## ordered Ba₀.₅Sr₀.₅S₂ (space group C2/m, #12)
r2SCAN+rVV10 results
enthalpy of formation: -1.6 eV atom⁻¹

## EuIr3P (space group P4/nmm)
DFT-r2SCAN results
enthalpy of formation: -0.7 eV atom⁻¹

## V₃In (space group P6₃/mmc, #194)
DFT-PBE results
enthalpy of formation: 0.1 eV atom⁻¹

## Sn₃Br₂Cl₄ (space group Amm2, #38)
r2SCAN+rVV10 results
enthalpy of formation: -1.1 eV atom⁻¹

## tetragonal BaCN₂
r2SCAN+rVV10 results
enthalpy of formation: -1.0 eV atom⁻¹
observed: BaCN2 (phase not stated): formation enthalpy = -63.6 kcal/mol (298 K)

## SrPdSb (space group Pnma, #62)
r2SCAN+rVV10 results
enthalpy of formation: -1.0 eV atom⁻¹

## Ta₅Re₃Ni₄ (space group P4/mmm, #123)
DFT-r2SCAN results
enthalpy of formation: -0.4 eV atom⁻¹

## ZrBrCl (space group Pnma, #62)
r2SCAN+rVV10 results
enthalpy of formation: -1.8 eV atom⁻¹